Calculated properties

At the DFT (r2SCAN) level, a neutral Ge-site vacancy (next to 4 Ge) in Ge₃Sn (P-4m2, #115) (Sn-rich environment, 32 atoms per supercell) (remark: doubtful: it includes the strain energy of another functional's geometry) shows a defect formation energy of 3.18 eV.
At the DFT-PBE level, a neutral Al vacancy in InAlN2 (P3m1) (36-atom cell, from the pure elements) (remark: doubtful: it includes the strain energy of another functional's geometry) shows a defect formation energy of 8.39 eV.
At the DFT (LDA) level, a neutral Sn-site vacancy in SnGeSi₄ (P2₁, #4) (24-atom supercell, elemental reference states) (remark: doubtful: it relaxed to a cell whose proportions differ from the given one's by over 8%) shows a defect formation energy of 3.17 eV.
According to MACE-MPA-0 (machine-learned potential), a neutral As vacancy (site 3 of 4) in In4GaAs4Sb (Cm) (30-atom cell, from the pure elements) has a defect formation energy of 1.93 eV.